First-principles data

transition-state theory on r²SCAN+rVV10 (no better than guessing on published processes) gives the initial uptake of Mo(C6H6)2 after the inhibitor aniline (100 Pa; a full layer wherever it stays) on clean Mo(110) vs. a-Si3N4 bearing 4.3 NH2/nm² and 4.3 NH/nm² (10 Pa precursor partial pressure) (remark: this method missed its lab check on sticking probabilities; first steps on ideal surfaces, not a film's selectivity; one patch of a glass that a learned potential made; the limits are for a further step that takes 1 s or no time; the slab has a lower form; this approach missed its lab check on selectivity; uptake on Mo(110) is rough; uptake on Si3N4 may be too low) a lower limit of log10 of the uptake rate on Mo(110) over that on Si3N4 (150 °C) of -2.8, a lower limit of log10 of the uptake rate on Mo(110) over that on Si3N4 (250 °C) of -2.2, a lower limit of log10 of the uptake rate on Mo(110) over that on Si3N4 (350 °C) of -1.8, a upper limit of log10 of the uptake rate on Mo(110) over that on Si3N4 (150 °C) of 0.9, a upper limit of log10 of the uptake rate on Mo(110) over that on Si3N4 (250 °C) of 0.6 and a upper limit of log10 of the uptake rate on Mo(110) over that on Si3N4 (350 °C) of 0.4.